We ran LDA on rutile TiO₂ ((001) film clamped to the lattice of RhO2, space group P42/mnm, the ideal rutile cell's axes a ≤ b) (remark: the same calculation in r2SCAN+rVV10 missed its lab check; r2SCAN+rVV10 missed a lab check of how strain shifts anatase's soft mode; undoped rutile TiO2 comes out much too soft) and found that its soft-mode frequency along the a axis is 151 cm⁻¹, its frequency of the b-polarised soft phonon is 151 cm⁻¹, its soft-mode frequency ωs in the c direction is 159 cm⁻¹, its proportion of the ionic dielectric response along a arising from the soft phonon is 0.94, its soft-mode share of the b-axis lattice permittivity is 0.94 and its Δε_soft/ε_ion along c is 1. When an isolated system of one neutral hydrogen atom and one neutral gold atom (lowest electronic state found, relative to the separate atoms) is calculated with scalar-relativistic PBE0 (remark: not checked against measurements), the interatomic potential energy U(r) at r = 1.3 Å is -2.254 eV. We ran rev-vdW-DF2 on the As_Ta defect 0.8 Å beneath the Si-terminated (101̄2) surface of TaSi₂ (As relaxes off the site) and found that its As height above the topmost atoms of the clean surface is 0.87 Å, its shift of As from its lattice site is 2.21 Å, its As–Si NN distance is 2.43 Å, its As–Ta NN distance is 2.76 Å, its q_Bader(As) is -0.38 e and its greatest distance moved by a host atom is 0.80 Å. We ran optB88-vdW//rev-vdW-DF2 on SiFI(ads) on Si-terminated TiSi₂(111), C54 phase (remark: the same calculation in rev-vdW-DF2 missed its lab check; some starts fell apart, so it may be short-lived) and found that its E_f (vs. HF(g), SiH₄(g), HI(g), H₂(g)) is -2.49 eV. We ran LAK ΔSCF on r²SCAN geometries on an O atom (neighbours Ga at 1.80 Å (which has 4 O), Zn at 2.06 Å (5 O), In at 2.09 Å (6 O)) in a-InGaZnO (In:Ga:Zn = 2:2:1) (defect-free, quenched sample 4) (remark: not checked against measurements; a learned potential made the glass) and found that its oxygen 1s core-level binding energy minus its mean value in the film without defects is -0.72 eV. When the transition state of the gas-phase protolysis Rh(CH2CHCH2)3 + HN(CH3)2 → Rh(CH2CHCH2)2(N(CH3)2) + CH3CHCH2 (singlet path) is calculated with ωB97X-D3(BJ), the H···C separation in the nascent bond is 1.32 Å and the forming-bond H-C Mayer BO is 0.67. We ran r²SCAN-D4//ωB97X-D3(BJ) on the electron-induced dipolar dissociation of gaseous PtO₂ into O⁻ and PtO⁺ (remark: not checked against measurements) and found that its thermochemical threshold Eth(0 K) is 13.62 eV. We ran PBE0-D3(BJ)/SMD//B3LYP-D4 on the aqueous cleavage of the Si-N bond of Si(NHSiH3)(OH)2-NHSiH3 (a cluster model of silicon nitride) by acid hydrolysis with H3O⁺ (3 further explicit waters, etchant at 1 mol/L, associative path) (remark: this method missed its lab check; no saddle was found, so a constrained structure stands in for it) and found that its Gibbs free energy of the fourth transition state (Si-N bond cleavage) relative to the separated reactants at 25 °C is 15.2 kJ mol⁻¹. We ran r²SCAN ΔSCF on r²SCAN+rVV10 geometries on a C atom (in C5H7O2; bonded to 3 H and C; C-C 1.48 Å) of reacted acetylacetone (enol) (split into C5H7O2 (on Si) and H (on O)) on dried non-crystalline SiO₂ with strained, surface-exposed Si and free OH at an areal density of 1.4 nm⁻² (coverage 0.69 per nm²) (remark: not checked against measurements; one small patch, and a learned potential made the glass; the surface is metastable, as it has a lower form; other products may be lower) and found that its EB(C 1s) − EB(C 1s of C bonded to 3 H and C in gaseous Hacac, 1.49 Å from its heavy neighbor) is 0.59 eV, its initial-state part of the C 1s shift (relative to C bonded to 3 H and C in gaseous Hacac, 1.49 Å from its heavy neighbour) is 1.26 eV and its final-state (screening) part of the C 1s shift (relative to C bonded to 3 H and C in gaseous Hacac, 1.49 Å from its heavy neighbour) is -0.67 eV. When the dissociation step *MoO(CH₂CHCHCH₂) → *MoO + *CH₂CHCHCH₂ on the (110) facet of Mo is calculated with RPBE//rev-vdW-DF2 (remark: close to its periodic image, so may depend on the cell's size), the activation energy (Ea) relative to the adsorbed reactant state is 0.87 eV. When an isolated system of one neutral silicon atom and one neutral rubidium atom (lowest electronic state found, relative to the separate atoms) is calculated with scalar-relativistic LDA (remark: not checked against measurements), the interatomic potential energy U(r) at r = 0.2 Å is 9728.8 eV, the interatomic potential energy U(r) at r = 0.25 Å is 6021.7 eV, the interatomic potential energy U(r) at r = 0.3 Å is 3915.1 eV, the interatomic potential energy U(r) at r = 0.35 Å is 2677.0 eV, the interatomic potential energy U(r) at r = 0.4 Å is 1916.4 eV and the interatomic potential energy U(r) at r = 0.45 Å is 1420.2 eV. When polar orthorhombic HfO₂ (space group 29) with cation-site Y at 12.5% and compensating O vacancies on 3.12% of the O sublattice ((111) film at +2% biaxial strain, one quasi-random Hf28Y4O62 cell, single domain, axis 1 the long one and 3 along the polarization as counted from fluorite) is calculated with r²SCAN (remark: not checked against measurements), the second-order elastic constant C44 is 59 GPa, the second-order elastic constant C55 is 24 GPa and the second-order elastic constant C66 is 77 GPa. When the gas-phase dissociative ionization e⁻ + ZnEt(NCO) → Zn(NCO) + C2H5⁺ + 2 e⁻ is calculated with ωB97M-V//ωB97X-D3(BJ) (remark: not checked against measurements), the thermochemical threshold Eth(0 K) is 11.08 eV. We ran r²SCAN+rVV10 on Zn-Ti co-doped h-BN-like AlN (12.5% Zn, 12.5% Ti of cation sites), constrained to be planar (stress-free, one quasi-random Al36Zn6Ti6N48 cell) and found that its mean Bader charge on Al atoms is 2.52 e, its mean Bader charge on Ti atoms is 2.06 e, its mean Bader charge on Zn atoms is 1.16 e and its mean Bader charge on N atoms is -2.29 e. We ran rev-vdW-DF2 on the reaction SiF2CH3* → SiFCH3* + F* on Si-terminated Mo3Si(110) (remark: not checked against measurements) and found that its ΔE of reaction with adsorbates at infinite separation is 0.16 eV. We ran ωB97M-V/SMD//B3LYP-D4 on Ga–O bond cleavage in Ga(OH)F(H₂O)-OGa(OH)₂(H₂O) (a cluster model of Ga₂O₃) by H₂O₂ in aqueous solution with the reagent's O–O bond left intact (3 further explicit waters, etchant at 1 mol/L, a path on which the metal first binds the new group) (remark: this method missed its lab check; includes the metal's uptake of water; the metal may hold too few waters; forms with a further bridge, which can be much lower, were left out) and found that its electronic energy ΔE of the prereaction complex referenced to the free reactants is -92.0 kJ mol⁻¹, its electronic energy of the first transition state (Ga-O bond formation) relative to the separated reactants is -58.2 kJ mol⁻¹, its electronic energy of the uncleaved intermediate with a new non-water group attached to the metal, relative to the sum of the isolated reactant energies is -83.0 kJ mol⁻¹, its electronic energy of the gallium–oxygen bond cleavage transition state (TS2) referenced to the infinitely separated reactants is -33.8 kJ mol⁻¹ and its relative electronic energy of the product complex (separated reactants set to zero) is -64.2 kJ mol⁻¹. When Ga_Si at the (111) CTB in Si (Fd3̄m) (charge -1) is calculated with HSE06 on r²SCAN geometries (VASP) (remark: not checked against measurements), the E_seg at the site nearest the fault plane, negative for binding is -0.026 eV. We ran LAK with a full core hole on r²SCAN geometries on the O atom (of those within 4 Å) whose 1s level changes most at an O vacancy (charge +2) in amorphous InGaZnO₄ cooled from the melt at 270 K/ps (remark: such values missed their lab check; a learned potential made the glass; some sites aren't minima in HSE06; some sites include a lasting rearrangement of the glass) and found that its centroid of the O K-edge X-ray absorption spectrum between 528 and 548 eV, broadened by 1 eV, aligned to the experimental peak of ZnO and averaged over 16 sites is 538.51 eV, its O K-edge XANES centroid energy (min. of 16 sites, range 528–548 eV, broadening 1 eV, calibrated to the expt. ZnO peak) is 538.05 eV, its highest O K-edge XAS centroid among 16 sites (528–548 eV window, 1 eV broadening, aligned to the experimental peak of ZnO) is 538.80 eV, its 1σ width of the distribution of O K-edge spectral centroids over 16 absorbing sites is 0.23 eV, its O K-edge XAS centroid (528–548 eV, 1 eV broadening, calibrated to the measured ZnO peak), averaged over the 3 sites bonded to 1 In and 2 Ga is 538.43 eV and its intensity-weighted mean energy of O K-edge absorption in the 528–548 eV range, averaged over the 4 sites where the absorber bonds to 1 In, 1 Ga and 2 Zn, with spectra broadened by 1 eV and calibrated to the measured peak of ZnO is 538.44 eV. We ran transition-state theory on optB88-vdW//r²SCAN+rVV10 on Mo(C6H6)2 adsorbed on a full inhibitor layer of aniline (bound by aniline → C6H6N* + ½ H2; 4.5 per nm²) on bare (100) face of TiN (1.78 nm² cell, gas at 10 Pa) (remark: not checked against measurements; a structure isn't fully relaxed; with estimated vibrations) and found that its log₁₀ of the equilibrium fractional surface coverage of the undissociated molecule at 250 °C, reactions excluded is -6.3. When the product complex that precedes separation into Si(OH)(CH₃)₃ and SiCl(OSiH₃)₃ in the vapor-phase SiCl(CH₃)₃ + Si(OH)(OSiH₃)₃ reaction (singlet; second reactant: a molecular model of a lone silanol; surface modeled: silica) is calculated with PW6B95-D3(BJ)//ωB97X-D3(BJ) (remark: not checked against measurements), the enthalpy change from the free reactants at 298 K is -6.3 kJ mol⁻¹. When the reaction Al(N(CH3)2)(Cp)* → Al(N(CH3)2)* + (Cp)* on Al-terminated θ-CuAl2(001) is calculated with harmonic transition-state theory on r²SCAN+rVV10//rev-vdW-DF2 (remark: the same calculation in rev-vdW-DF2 missed its lab check on barriers), the log10(kf/s⁻¹) at 200 °C is 5.9, the log10(kf/s⁻¹) at 300 °C is 7.0, the log10(kf/s⁻¹) at 400 °C is 7.8 and the log₁₀(k_−1/s⁻¹), reverse step, per site with θ = 1 for each reacting adsorbate, T = 300 °C is 8.9. We ran RPBE//rev-vdW-DF2 on the reaction AlH2(Cp)* → AlH2* + (Cp)* on Al-terminated Al3Ta(110) and found that its activation energy (Ea) relative to the adsorbed reactant state is 0.92 eV and its energy of the activated complex relative to the reactant in the gas phase is -0.64 eV. When an isolated system of one neutral nitrogen atom and one neutral tungsten atom (lowest electronic state found, relative to the separate atoms) is calculated with scalar-relativistic r²SCAN (remark: not checked against measurements), the interatomic potential energy U(r) at r = 0.2 Å is 8167.0 eV, the interatomic potential energy U(r) at r = 0.25 Å is 4985.6 eV, the interatomic potential energy U(r) at r = 0.3 Å is 3244.0 eV, the interatomic potential energy U(r) at r = 0.35 Å is 2176.5 eV, the interatomic potential energy U(r) at r = 0.4 Å is 1498.8 eV and the interatomic potential energy U(r) at r = 0.45 Å is 1061.9 eV. We ran DD-PBE0 on HSE06 geometries on La incorporated on the Al sublattice in corundum (Al₂O₃) (charge +1, spin 1/2, about C1 symmetry, nucleus: Al with 6 O at 1.84 to 1.98 Å, 1.88 Å from the atom with the most spin) and found that its ²⁷Al quadrupolar coupling constant is 1.43 MHz and its Voronoi atomic spin population ρ is -0.005 electrons.